Computed values

According to r2SCAN, recoil-free γ-ray resonance absorption by europium-151 in Eu1 Pd1 [Cmcm, orthorhombic] has a δIS (Eu, rel. to EuF3) of -5.1 mm/s, a Eu quadrupole coupling constant of -2.52 mm/s, a Eu-site Vzz of -2.00 ×10²¹ V/m² and a europium electric field gradient (EFG) asymmetry parameter of 0.56.

At the r2SCAN level, recoil-free γ-ray resonance absorption by europium-151 in Eu1 Ni6 S8 [R-3, rhombohedral] shows a δIS (Eu, rel. to EuF3) of -10.7 mm/s, a Eu quadrupole coupling constant of -13.59 mm/s, a Eu-site Vzz of -10.8 ×10²¹ V/m² and a europium electric field gradient (EFG) asymmetry parameter of 0.00.

According to r2SCAN, recoil-free γ-ray resonance absorption by europium-151 in Eu1 N7 Si4 Yb1 [P63mc, hexagonal] has a δIS (Eu, rel. to EuF3) of -11.9 mm/s.

At the r2SCAN level, recoil-free γ-ray resonance absorption by europium-151 in Eu1 Ge1 Li2 S3 Se1 [Cm, monoclinic] shows a δIS (Eu, rel. to EuF3) of -13.4 mm/s, a Eu quadrupole coupling constant of -2.73 mm/s, a Eu-site Vzz of -2.17 ×10²¹ V/m² and a europium electric field gradient (EFG) asymmetry parameter of 0.54.

At the r2SCAN level, the 151Eu Mössbauer spectrum of EuMg(CO3)2 [R-3] shows a δIS (Eu, rel. to EuF3) of -14.6 mm/s, a Eu quadrupole coupling constant of -6.92 mm/s, a Eu-site Vzz of -5.50 ×10²¹ V/m² and a europium electric field gradient (EFG) asymmetry parameter of 0.00.